PBE0-D3(BJ)//ωB97X-D3(BJ) gives the gas-phase ion-pair formation e⁻ + ScCl3(PMe3) → ScCl3⁻ + PMe3⁺ + e⁻ (remark: not checked against measurements) a thermochemical onset at 0 K of 7.38 eV.
ωB97M-V//ωB97X-D3(BJ) gives the gas-phase dissociative ionization e⁻ + ZnEt(SMe) → ZnEt + SMe⁺ (rearranged) + 2 e⁻ (remark: not checked against measurements) a thermochemical onset at 0 K of 11.19 eV.
B2GP-PLYP-D3(BJ)//ωB97X-D3(BJ) predicts that the gas-phase dissociative ionization e⁻ + W(CO)5(NMe3) → W(CO)5⁺ + NMe3 + 2 e⁻ (remark: not checked against measurements) has a thermochemical onset at 0 K of 10.16 eV.
CCSD(T)//ωB97X-D3(BJ) predicts that the gas-phase dissociative electron attachment e⁻ + SiF3(OtBu) → SiF2(OtBu) + F⁻ (remark: not checked against measurements) has a thermochemical onset at 0 K of 3.78 eV.
PBE0-D3(BJ)//ωB97X-D3(BJ) gives the gas-phase ion-pair formation e⁻ + Ni(OH)(iPr-amd) → Ni(iPr-amd)⁺ + OH⁻ + e⁻ (iPr-amd: N,N'-diisopropylacetamidinato) (remark: not checked against measurements) a thermochemical onset at 0 K of 8.39 eV.
ωB97M-V//ωB97X-D3(BJ) predicts that the gas-phase dissociative ionization e⁻ + W(C2Me2)(CO)5 → W(C2Me2)(CO)4 + CO⁺ + 2 e⁻ (C2Me2: 2-butyne) (remark: not checked against measurements) has a thermochemical onset at 0 K of 14.88 eV.
ωB97M-V//ωB97X-D3(BJ) gives the gas-phase ion-pair formation e⁻ + Hf(SiH3)(NMe2)3 → Hf(NMe2)3⁺ + SiH3⁻ + e⁻ (remark: not checked against measurements) a thermochemical onset at 0 K of 6.99 eV.
r2SCAN-D4//ωB97X-D3(BJ) predicts that the gas-phase dissociative ionization e⁻ + AsMe2(NEtMe) → AsMe2⁺ + NEtMe + 2 e⁻ (remark: not checked against measurements) has a thermochemical onset at 0 K of 10.08 eV.
r2SCAN-D4//ωB97X-D3(BJ) gives the gas-phase dissociative electron attachment e⁻ + WHEt5 → WHEt4 + C2H5⁻ (remark: not checked against measurements) a thermochemical onset at 0 K of 1.83 eV.
PBE0-D3(BJ)//ωB97X-D3(BJ) predicts that the gas-phase dissociative ionization e⁻ + MnCp(CO)2(N2) → MnCp(CO)(N2)⁺ + CO + 2 e⁻ (remark: a ground state's spin is unsure) has a thermochemical onset at 0 K of 8.02 eV.
CCSD(T)//ωB97X-D3(BJ) predicts that the gas-phase dissociative electron attachment e⁻ + PMe2(OSiMe3) → PMe2⁻ + OSiMe3 (remark: not checked against measurements) has a thermochemical onset at 0 K of 3.74 eV.
B2GP-PLYP-D3(BJ)//ωB97X-D3(BJ) gives the gas-phase dissociative electron attachment e⁻ + Cu(hfac)2 → Cu(hfac) + hfac⁻ (hfac: hexafluoroacetylacetonato) (remark: not checked against measurements) a thermochemical onset at 0 K of -1.33 eV.